[PBEsol] PtNi (space group R-3m, no. 166), (11-20)-oriented surface, 9.4 Å film: surface energy σ = 2.39 J/m2
[PET-OMat-S (machine-learned potential)] Ca5Sr (space group C2/m, no. 12), (100)-oriented surface, 9.7 Å film: surface energy σ = 0.34 J/m2
[SevenNet-l3i5 (machine-learned potential)] Ti4ZnAs4Se (space group I4/mmm, no. 139), (001)-oriented surface, 10.1 Å film: surface energy σ = 0.39 J/m2
[r2SCAN+D3(BJ)-ATM] ordered In0.4Ga0.4Al0.2As (space group R3m, no. 160), (11-20)-oriented surface, 8.2 Å film (remark: doubtful: it includes the strain energy of another functional's geometry): surface energy σ = 0.72 J/m2
[PBEsol] Al5Cu4Ag (space group Cm, no. 8), (010)-oriented surface, 6.1 Å film: surface energy σ = 1.36 J/m2
[EAM (force field)] AlMoTi2 (space group Fm-3m, no. 225), (110)-oriented surface, 11.1 Å film: surface energy σ = 1.36 J/m2
[r2SCAN] TaAsO (space group P21/c), (010) surface, 8.4 Å film: surface energy σ = 0.95 J/m2
[AM05] Ta2AsP (space group P-6m2), (11-20) surface, 5.0 Å film (remark: doubtful: it includes the strain energy of another functional's geometry): surface energy σ = 2.32 J/m2
[LDA] MgSnO2 (space group P21/m), (010) surface, 7.0 Å film (remark: doubtful: it includes the strain energy of another functional's geometry): surface energy σ = 0.92 J/m2
[PBEsol] PtScMgSi (space group P6_3mc, no. 186), (10-10)-oriented surface, 7.5 Å film: surface energy σ = 1.64 J/m2
[PBE] titanium dioxide-II, (001)-oriented surface, 4.9 Å film: surface energy σ = 0.82 J/m2; vs expt.: TiO2 (rutile, P42/mnm): mean surface energy 2.2 J/m² (surface enthalpy)
[PBE] ordered Ta0.5Nb0.5Se4 (space group P422, no. 89), (100)-oriented surface, 18.0 Å film: surface energy σ = 0.05 J/m2
[r2SCAN+D3(BJ)] ordered Mg0.5Cd0.5Se0.75Te0.25 (space group P3m1, no. 156), (11-20)-oriented surface, 6.6 Å film (remark: doubtful: it includes the strain energy of another functional's geometry): surface energy σ = 0.48 J/m2
[PBE+D3(BJ)] Al3CuAg (space group P3m1, no. 156), (11-20)-oriented surface, 8.4 Å film: surface energy σ = 1.24 J/m2
[RPBE] pyrite-type palladium diselenide, (001)-oriented surface, 12.2 Å film (remark: doubtful: it includes the strain energy of another functional's geometry): surface energy σ = -0.21 J/m2
[SevenNet-0 (machine-learned potential)] damiaoite (In2Pt), (111)-oriented surface, 14.9 Å film: surface energy σ = 0.52 J/m2
[rev-vdW-DF2] ScTlCaN2 (space group R3m, no. 160), (11-20)-oriented surface, 5.1 Å film (remark: doubtful: it includes the strain energy of another functional's geometry): surface energy σ = 1.49 J/m2
[EAM (force field)] Ni3Ta (space group Pmmn, no. 59), (100)-oriented surface, 6.4 Å film: surface energy σ = 2.04 J/m2
[AM05] ordered Na0.5Li0.5Ga4 (space group C2/m, no. 12), (010)-oriented surface, 4.2 Å film (remark: doubtful: it includes the strain energy of another functional's geometry): surface energy σ = 0.65 J/m2
[PBEsol] Cd2SSe (space group R3m), (11-20) surface, 4.2 Å film: surface energy σ = 0.31 J/m2
[PBEsol] molybdenum monocarbide (space group F-43m, no. 216), (110)-oriented surface, 8.2 Å film: surface energy σ = 2.09 J/m2
[PBEsol] NbVO4 (space group P-42_1m, no. 113), (100)-oriented surface, 7.0 Å film: surface energy σ = 1.08 J/m2
[EAM (force field)] Co5Fe2 (space group C2/m, no. 12), (100)-oriented surface, 3.9 Å film: surface energy σ = 2.21 J/m2
[PET-OMAD-S (machine-learned potential)] ordered Cd0.5Zn0.5S (space group R3m, no. 160), (11-20)-oriented surface, 5.9 Å film: surface energy σ = 0.45 J/m2
[PBE+D3(BJ)] rock-salt CaO (space group Fm-3m), (001) surface, 14.3 Å film: surface energy σ = 1.12 J/m2; vs expt.: CaO (Fm-3m): mean surface energy 1.37 J/m² (powder, 296 K, surface enthalpy from heat of solution, heat of dissolution)
[AM05] AlCuNi (space group Imm2, no. 44), (010)-oriented surface, 8.3 Å film (remark: doubtful: it includes the strain energy of another functional's geometry): surface energy σ = 2.31 J/m2
[optB88-vdW] In2Ga2AlP5 (space group Imm2), (010) surface, 4.0 Å film (remark: doubtful: it includes the strain energy of another functional's geometry): surface energy σ = 0.74 J/m2
[LDA] TiRuO4 (space group Cmmm), (010) surface, 10.0 Å film (remark: doubtful: it includes the strain energy of another functional's geometry): surface energy σ = 1.02 J/m2
[CHGNet 0.3.0 (machine-learned potential)] beta-cobalt, (111)-oriented surface, 4.0 Å film: surface energy σ = 1.37 J/m2; vs expt.: Co (Fm-3m): mean surface energy 2.282 J/m² (high temperature, near melting point)
[PET-OMat-S (machine-learned potential)] Fe2TaSc (space group Fm-3m, no. 225), (110)-oriented surface, 6.4 Å film: surface energy σ = 2.15 J/m2
[LDA] CoReSi2 (space group P2_1, no. 4), (001)-oriented surface, 9.3 Å film (remark: doubtful: it includes the strain energy of another functional's geometry): surface energy σ = 2.98 J/m2
[SevenNet-0 (machine-learned potential)] VTiO4 (space group P-42_1m, no. 113), (100)-oriented surface, 4.6 Å film: surface energy σ = 0.55 J/m2